1. CCHCH2CHCCH2CH2CHO adsorbed on the Ir(111) surface: rev-vdW-DF2 shortest C-Ir distance (adsorbate C, surface Ir) 2.00 Å, shortest O-Ir distance (adsorbate O, surface Ir) 2.13 Å, longest C–C bond in the adsorbed species 1.53 Å, length of the C–O bond in the adsorbed state 1.42 Å